DFT results

Mg$_4$Zn$_3$O$_7$ [R$\bar{3}$m, rhombohedral] (-1.5% uniaxial strain parallel to [1$\bar{1}$00]) was studied in rigid-ion Morse (force field), where its strain energy E$_s$ equals 1.804 meV atom⁻¹ and its σ (uniaxial, tension positive) equals -4.149 GPa. CSiO$_4$ [F$\bar{4}$3m, cubic] was studied in DFT (PBE), where its volume per atom equals 14 A^3/atom. Within PET-OMAD-S (machine-learned potential), ordered YGa$_{1.5}$Al$_{0.5}$N$_3$ [Cm, monoclinic] (remark: without LO-TO splitting) is found to have an ω$_{max}$(Γ) of 707 1/cm. Within PET-MAD-S 1.6 (machine-learned potential), Sc$_3$Ga$_2$AlN$_6$ [P3m1, trigonal] is found to have a volume per atom of 13 A^3/atom.